DFT-r2SCAN run on the (30-31)[1-210] symmetric tilt grain boundary in AlB2-type TiB2 finished: shortest B–B interatomic distance = 1.71 Å, shortest boron-titanium distance = 2.17 Å, shortest Ti–Ti interatomic distance = 2.75 Å
rev-vdW-DF2 run on AlB2-type ScB2 in P6/mmm finished: minimum B-B distance = 1.809 Å, shortest boron-scandium distance = 2.521 Å, minimum Sc-Sc distance = 3.134 Å
rev-vdW-DF2 run on V₃B₄ in Immm, #71 finished: minimum B-B distance = 1.727 Å, shortest boron-vanadium distance = 2.210 Å, minimum V-V distance = 2.682 Å
rev-vdW-DF2 run on Nb₂B₃ in Cmcm, #63 finished: minimum B-B distance = 1.800 Å, shortest boron-niobium distance = 2.369 Å, minimum Nb-Nb distance = 2.930 Å
rev-vdW-DF2 run on tau-Co₂₃B₆ (remark: a lower electronic state may exist) finished: minimum B-B distance = 3.271 Å, shortest boron-cobalt distance = 2.058 Å, minimum Co-Co distance = 2.333 Å